Within DFT (r2SCAN), Sr2HfPt4Ga3 in P-4m2, no. 115 is found to have a hafnium 5d occupation number per atom of 2.9, an occupied Hf 5d band centre relative to E_F of -2.96 eV, a platinum 5d occupation number per atom of 9.0, an occupied Pt 5d band centre relative to E_F of -3.76 eV, a gallium 4s occupation number per atom of 1.3 and an occupied Ga 4s band centre relative to E_F of -6.86 eV. Within r2SCAN+rVV10, BiCdSe2I in C2/m is found to have a bismuth 6s occupation number per atom of 1.9, an occupied Bi 6s band center relative to the valence band maximum of -10.18 eV, a bismuth 6p occupation number per atom of 2.3, a cadmium 4d occupation number per atom of 10, an occupied Cd 4d band center relative to the valence band maximum of -8.01 eV and a selenium 4p occupation number per atom of 4.7. HfTi2InC in P4/mmm was studied in DFT (r2SCAN), where its indium 5p occupation number per atom equals 2.6, its occupied In 5p band centre relative to E_F equals -2.63 eV, its carbon 2p occupation number per atom equals 3.4 and its occupied C 2p band centre relative to E_F equals -3.80 eV. Within DFT (r2SCAN), Sc5As2Te2 in Cmce is found to have a scandium 3d occupation number per atom of 2.0, an occupied Sc 3d band centre relative to E_F of -2.28 eV, an arsenic 4s occupation number per atom of 1.6, an occupied As 4s band centre relative to E_F of -11.78 eV, an arsenic 4p occupation number per atom of 4.0 and an occupied As 4p band centre relative to E_F of -3.83 eV. YCuAuGa2 in P4/nmm, no. 129 was studied in DFT (r2SCAN), where its yttrium 4d occupation number per atom equals 2.1, its occupied Y 4d band centre relative to E_F equals -2.35 eV, its copper 3d occupation number per atom equals 9.7, its occupied Cu 3d band centre relative to E_F equals -3.65 eV, its gold 5d occupation number per atom equals 9.6 and its occupied Au 5d band centre relative to E_F equals -5.10 eV. Within DFT (r2SCAN), KScHBP2O9 in P-1, no. 2 is found to have a boron 2p occupation number per atom of 1.1, an occupied B 2p band center relative to the valence band maximum of -6.42 eV, a phosphorus 3p occupation number per atom of 1.1, an occupied P 3p band center relative to the valence band maximum of -5.05 eV, an oxygen 2p occupation number per atom of 5.0 and an occupied O 2p band center relative to the valence band maximum of -2.79 eV. NaSr2LaSe4 in P2/m, no. 10 was studied in r2SCAN+rVV10, where its lanthanum 5d occupation number per atom equals 1.8, its lanthanum 4f occupation number per atom equals 0.2, its occupied La 4f band center relative to the valence band maximum equals -0.99 eV, its selenium 4p occupation number per atom equals 5.2 and its occupied Se 4p band center relative to the valence band maximum equals -1.34 eV. Within DFT (r2SCAN), MnFeRhGa in P-4m2, no. 115 is found to have a gallium 4s occupation number per atom of 1.3, an occupied Ga 4s band centre relative to E_F of -7.64 eV, a gallium 4p occupation number per atom of 2.6 and an occupied Ga 4p band centre relative to E_F of -3.94 eV.